Computed values

[PET-OMat-S+D3(BJ) (machine-learned potential)] HfSn3S6Se2 (space group #156), neutral antisite S on the Sn sublattice (SSn) (site 3 of 3), 36-atom host supercell, chemical potentials taken from the elemental phases: defect formation energy = 2.89 eV
[DFT (r2SCAN)] ScRhZn4 (space group #216), neutral Rh monovacancy (VRh), 24-atom host supercell, chemical potentials taken from the elemental phases (remark: doubtful): defect formation energy = 3.63 eV
[DFT (r2SCAN)] IrNi3Ge2 (space group #26), neutral Ge monovacancy (VGe) (next to 4 Ir and 5 Ni), 24-atom host supercell, chemical potentials taken from the elemental phases: defect formation energy = 2.36 eV
[DFT (r2SCAN)] In2Se5 (space group #87), neutral Se monovacancy (VSe) (4-fold site), In-rich limit, 28-atom supercell: defect formation energy = 1.20 eV
[hybrid DFT (HSE06)] MgZn6O7 (space group #44), neutral O monovacancy (VO) (site 2 of 4), 28-atom host supercell, chemical potentials taken from the elemental phases (remark: doubtful: it includes the strain energy of another functional's geometry): defect formation energy = 4.45 eV
[DFT (r2SCAN)] SrPb2O2Cl2 (space group C2/m), neutral Sr vacancy, 28-atom cell, from the pure elements (remark: doubtful: it includes the strain energy of another functional's geometry): defect formation energy = 8.19 eV
[MS1] MgZrPdCu (space group #216), neutral antisite Mg on the Pd sublattice (MgPd), 32-atom host supercell, chemical potentials taken from the elemental phases (remark: doubtful: it includes the strain energy of another functional's geometry): defect formation energy = 2.05 eV
[rev-vdW-DF2] Pd2CuSn (space group P4/mmm), neutral Sn-on-Cu antisite, 32-atom cell, from the pure elements (remark: doubtful: it includes the strain energy of another functional's geometry): defect formation energy = 1.82 eV
[hybrid DFT (HSE06)] Ga6PAs2Sb3 (space group Cm), neutral P-on-Sb antisite (site 1 of 3), 36-atom cell, from the pure elements (remark: doubtful: it includes the strain energy of another functional's geometry): defect formation energy = -0.43 eV
[DFT-LDA] AuAgIn (space group #156), neutral Au monovacancy (VAu) (site 2 of 4), 48-atom host supercell, chemical potentials taken from the elemental phases (remark: doubtful: it includes the strain energy of another functional's geometry): defect formation energy = 0.95 eV
[DFT (PBEsol)] Ti3Ir2Zn3 (space group P-62m), neutral Zn interstitial, 24-atom cell, from the pure elements: defect formation energy = -0.31 eV
[MACE-MPA-0+D3(BJ) (machine-learned potential)] MgYHgTl (space group #216), neutral Mg monovacancy (VMg), 32-atom host supercell, chemical potentials taken from the elemental phases: defect formation energy = 1.24 eV
[hybrid DFT (HSE06)] Hg3Se2Te (space group #25), neutral Se monovacancy (VSe) (site 2 of 3), 24-atom host supercell, chemical potentials taken from the elemental phases (remark: doubtful: it includes the strain energy of another functional's geometry): defect formation energy = 1.45 eV
[BEEF-vdW] MgZn6Se5Te2 (space group R3m), neutral Te vacancy (next to 4 Zn), 42-atom cell, from the pure elements (remark: doubtful: it includes the strain energy of another functional's geometry): defect formation energy = 1.92 eV
[DFT (r2SCAN)] HfTi2VSi8 (space group #1), neutral Si monovacancy (v_Si) (next to 2 Hf, 2 Si and 4 Ti), 36-atom host supercell, chemical potentials taken from the elemental phases: defect formation energy = 0.56 eV
[DFT (PBEsol)] FePd8 (space group #139), neutral interstitial O atom (O_i), Fe-rich limit, 27-atom supercell: defect formation energy = 0.98 eV
[TM] MnCu3Al4 (space group #123), neutral Cu monovacancy (VCu) (8-fold site), 32-atom host supercell, chemical potentials taken from the elemental phases (remark: doubtful: it includes the strain energy of another functional's geometry): defect formation energy = 0.44 eV
[DFT (PBEsol)] Y2VIr3 (space group R-3m), neutral Y-on-Ir antisite, 24-atom cell, from the pure elements: defect formation energy = 3.28 eV
[DFT (r2SCAN)] CaZnSi (space group #194), neutral Ca monovacancy (VCa), 54-atom host supercell, chemical potentials taken from the elemental phases (remark: doubtful): defect formation energy = 3.26 eV
[DFT (PBEsol)] Zr2TiPdTe8, neutral Te vacancy (site 6 of 8) in a sheet, 36-atom cell, from the pure elements: defect formation energy = 2.29 eV
[DFT-LDA] MgPd3O6 (space group #65), neutral Mg monovacancy (VMg), 40-atom host supercell, chemical potentials taken from the elemental phases (remark: doubtful: it includes the strain energy of another functional's geometry): defect formation energy = 8.07 eV
[DFT (r2SCAN)] Au4AgCu2Sn5 (space group #156), neutral antisite Ag on the Sn sublattice (AgSn) (site 5 of 5), 36-atom host supercell, chemical potentials taken from the elemental phases (remark: doubtful): defect formation energy = 0.44 eV
[hybrid DFT (HSE06)] Cs2LiTlCl6 (space group #225), neutral Cl monovacancy (VCl), 30-atom host supercell, chemical potentials taken from the elemental phases (remark: doubtful: it includes the strain energy of another functional's geometry): defect formation energy = 1.50 eV
[PET-MAD-S 1.6 (machine-learned potential)] Pt4Cu3Al3 (space group #1), neutral Cu monovacancy (VCu) (next to 2 Al, 4 Cu and 5 Pt), 30-atom host supercell, chemical potentials taken from the elemental phases: defect formation energy = 1.12 eV